DFT results

A two-dimensional structure of Hf4S4TeSe3 was studied in PBEsol (remark: doubtful: the cell and its end members may not have kept one structure), where its mixing energy relative to isostructural HfSSe and HfSTe sheets equals 1.669 meV per atom.